Computed values

At the optB86b-vdW level, 2L BN (parallel stacking, Ab Bc → Ab Ca sliding) (+1% equibiaxial strain, bottom-up stacking notation, uppercase anions) (remark: not checked against measurements) shows a strained lattice constant a (fixed at the isolated layer's value at this strain) of 2.535 angstrom, a change in the electrostatic potential discontinuity, top-side minus bottom-side vacuum of -293.2 mV, a reversible 2D polarisation P$_{⊥}$ (half the absolute change in perpendicular dipole moment per unit area) of 1.298 pC/m, a C11 component of the monolayer's 2D stiffness tensor of 271.1 N/m and a C12 component of the monolayer's 2D stiffness tensor of 52.4 N/m.
At the r²SCAN+rVV10 level, few-layer MoS$_{2}$ (7 layers, AbA BcB CaC AbA BcB CaC AbA stacking order) (stacking sequence read from the bottom up, capital letters denote anions) shows an in-plane lattice constant held at the single-layer value of 3.171 angstrom, an electrostatic potential difference (vacuum above minus vacuum below) of -336.8 mV and a perpendicular 2D polarization P$_{⊥}$ (positive from bottom to top) of -2.982 pC/m.
According to r²SCAN+rVV10, 4-layer WSe$_{2}$ with AbA BcB CbC AcA stacking (stacking sequence read from the bottom up, capital letters denote anions) has an in-plane lattice constant held at the single-layer value of 3.303 angstrom.
At the DFT (LDA) level, a 5-layer stack of WS2 in AbA BaB CbC BaB AbA stacking (stacking sequence read from the bottom up, capital letters denote anions) (remark: not checked against measurements) shows an in-plane lattice constant held at the single-layer value of 3.131 angstrom, an electrostatic potential difference (vacuum above minus vacuum below) of 0.0 mV and a perpendicular 2D polarization P$_{⊥}$ (positive from bottom to top) of 0.000 pC/m.
At the optB86b-vdW level, a 4-layer stack of InSe in AbbA BccB CbbC BccB stacking (stacking sequence read from the bottom up, capital letters denote anions) (remark: not checked against measurements) shows an in-plane lattice constant held at the single-layer value of 4.022 angstrom, an interlayer binding energy per interface of 18.61 meV Å⁻², an electrostatic potential difference (vacuum above minus vacuum below) of -9.1 mV and a perpendicular 2D polarization P$_{⊥}$ (positive from bottom to top) of -0.081 pC/m.
At the r²SCAN+rVV10 level, an α-In$_{2}$Se$_{3}$ bilayer with outward-facing fourfold-coordinated sides along the AbBcA BaCcB → AbBcA CbAaC sliding path (P$_{⊥}$ = 1 GPa, sites bottom → top, anions uppercase) (remark: not checked against measurements; a layer's own planes slip at some shifts, so it may keep its form only by symmetry) shows an in-plane lattice constant held at the single-layer value of 4.028 angstrom, a change in the electrostatic potential discontinuity, top-side minus bottom-side vacuum of -53.1 mV, a reversible 2D polarisation P$_{⊥}$ (half the absolute change in perpendicular dipole moment per unit area) of 0.235 pC/m and a maximum interfacial shear stress between the sliding layers of 520 MPa.